Calculated properties

Compound	System	Functional	Remark	Shortest O-Ti bond distance [Å]	Maximum bond distance r_max(O–Ti) [Å]
fluorinated anatase TiO2(001), with 4.7 terminal F per nm²	surface O atom (bonded to 2 Ti; 0.9 Å below the surface's top heavy atom; one of 6 alike)	r2SCAN+rVV10	the real surface's full reconstruction is left out	1.79	1.82